Simulation summary

1. AlAuRh2 (P4/mmm): MS2 (remark: doubtful: it includes the strain energy of another functional's geometry) E_f -0.39 eV atom⁻¹
2. CoO6Sn2Zn (R3): HSE06 E_f -1.58 eV atom⁻¹
3. Zn5Tl2S8 (I-4m2): PBEsol+D3(BJ) (remark: doubtful: it includes the strain energy of another functional's geometry) E_f -0.61 eV atom⁻¹
4. SnPb2SiO8 (Immm): PBEsol E_f -1.49 eV atom⁻¹
5. GeLi2SeTe (P2_1/m): vdW-DF-cx (remark: doubtful: it includes the strain energy of another functional's geometry) E_f -0.73 eV atom⁻¹
6. CuLaNiP2 (I-4m2): r²SCAN-L E_f -0.89 eV atom⁻¹
7. ordered Zr0.5Ti2.5Te2 (Cmmm): r²SCAN+D3(BJ)-ATM E_f -0.66 eV atom⁻¹
8. C2Ga2Ti3V (P3m1): r2SCAN E_f -0.82 eV atom⁻¹